Simulation summary

Calculations on titanium replacing one aluminum atom in the outermost layer of the (111) surface of Al₃Sc terminated by aluminum and scandium with BEEF-vdW on rescaled rev-vdW-DF2 geometries (remark: the same calculation in rev-vdW-DF2 missed its lab check on pure metals; not fully relaxed; magnetic, but relaxed without spin) yield a substitutional formation energy E_form (Ti supplied by solid titanium, Al removed to solid aluminum) of 0.94 eV and an energy of the impurity at this site relative to the same kind of site 4.9 Å deep (negative means more stable here) of 0.10 eV.
With r2SCAN+rVV10 on rescaled rev-vdW-DF2 geometries, we obtain for a single carbon atom substituted into the molybdenum lattice 4.4 Å beneath the (110) face (C moves off-site on relaxation) (remark: the same calculation in rev-vdW-DF2 missed its lab check on pure metals) a formation energy of substitutional C at the Mo site with respect to CH₄(g) − 2 H₂(g) and Mo(s) of 4.13 eV.
With rev-vdW-DF2, we obtain for one phosphorus atom incorporated on the nickel sublattice of NiAl at 4.3 Å below the aluminum-terminated (100) face (remark: this method missed its lab check on pure metals; the clean slab may be magnetic) an E_sub (P from PH₃(g) − 3/2 H₂(g), Ni to FM bulk Ni) of 1.95 eV.
Calculations on H_Mo in MoSi₂(112) (tetragonal, Si-terminated, site depth 3.1 Å) (H sits at the side of the vacancy, whose formation is included) with r2SCAN+rVV10 on rescaled rev-vdW-DF2 geometries (remark: the same calculation in rev-vdW-DF2 missed its lab check on pure metals) yield a substitution energy (H taken from gaseous ½ H2, Mo returned to solid Mo) of 3.65 eV and an energy of the impurity at this site relative to the same kind of site 5.0 Å deep (negative means more stable here) of -0.63 eV.
With RPBE on rescaled rev-vdW-DF2 geometries, we obtain for the MnP-type RhSi(011) slab in which one Rh atom 3.3 Å below the Si-terminated surface is replaced by Ga (axis convention b < a < c) (remark: the same calculation in rev-vdW-DF2 missed its lab check on pure metals; a whole plane shifted sideways, so it may depend on the slab's size) a ΔE_sub (Ga from GaH₃(g) − 3/2 H₂(g), Rh to Rh(s)) of 0.89 eV.
Calculations on a single zinc atom substituted into the ruthenium lattice 2.1 Å beneath the (0001) face with BEEF-vdW on rescaled rev-vdW-DF2 geometries (remark: the same calculation in rev-vdW-DF2 missed its lab check on pure metals) yield a substitutional formation energy E_form (Zn supplied by solid zinc, Ru removed to solid ruthenium) of 0.39 eV and an energy of the impurity at this site relative to the same kind of site 4.2 Å deep (negative means more stable here) of -0.03 eV.
Calculations on Pt substituting for one Si atom in the top layer of the Ni/Si-terminated NiSi(111) surface (lattice constants ordered b < a < c, platinum displaced from the site upon relaxation) with rev-vdW-DF2 (remark: this method missed its lab check on pure metals; a host atom moved far off its site; metastable, as a structure with a displaced host atom lies lower) yield a substitutional formation energy E_form (Pt supplied by solid platinum, Si removed to solid silicon) of 0.69 eV and an energy of the impurity at this site relative to the same kind of site 4.9 Å deep (negative means more stable here) of -0.70 eV.
Calculations on Ag substituting for one Ir atom in the first layer of the Ir(111) surface with r2SCAN+rVV10 on rescaled rev-vdW-DF2 geometries (remark: the same calculation in rev-vdW-DF2 missed its lab check on pure metals) yield a substitutional formation energy E_form (Ag supplied by solid silver, Ir removed to solid iridium) of 0.18 eV and an energy of the impurity at this site relative to the same kind of site 4.4 Å deep (negative means more stable here) of -1.42 eV.
With RPBE on rescaled rev-vdW-DF2 geometries, we obtain for one Ti atom filling a single Co vacancy 3.0 Å beneath the Co/Si-terminated (100) facet of CoSi (remark: the same calculation in rev-vdW-DF2 missed its lab check on pure metals; the clean slab may be magnetic) a reaction energy for substituting Ti for Co, consuming solid Ti and forming ferromagnetic solid Co of 0.88 eV.
With rev-vdW-DF2, we obtain for B substituting for one Ru atom in the top layer of the Al/Ru-terminated RuAl(110) surface (B moves off-site on relaxation) (remark: this method missed its lab check on pure metals) a ΔE_sub (B from BH₃(g) − 3/2 H₂(g), Ru to Ru(s)) of -0.37 eV and an energy of the impurity at this site relative to the same kind of site 4.2 Å deep (negative means more stable here) of -1.47 eV.
With r2SCAN+rVV10 on rescaled rev-vdW-DF2 geometries, we obtain for one oxygen atom incorporated on the niobium sublattice of NbSi₂ at 3.3 Å below the silicon-terminated (101̄2) face (O moves off-site on relaxation) (remark: the same calculation in rev-vdW-DF2 missed its lab check on pure metals) a reaction energy for substituting O for Nb, consuming H₂O(g) and releasing H₂(g) and Nb(s) of 3.92 eV and an energy of the impurity at this site relative to the same kind of site 4.1 Å deep (negative means more stable here) of -0.44 eV.
With r2SCAN, we obtain for substitutional ruthenium on an tungsten site in a-Ni₅₅W₄₅ (site average) (remark: not checked against measurements; a learned potential made the glass; only 1 site gave a value) an E_f of the substitutional defect relative to bulk Ru and bulk W of 0.08 eV.